Calculated properties

Compound, Symmetry, Method, Bulk modulus [GPa]
TmRhAl, Pnma, r2SCAN, 122
MgV4O10, P-1, r²SCAN+U, 72
Ag9Au2Sn, P4/mmm, r2SCAN, 104
LaAgP2Se6, P-31c, r²SCAN+rVV10, 23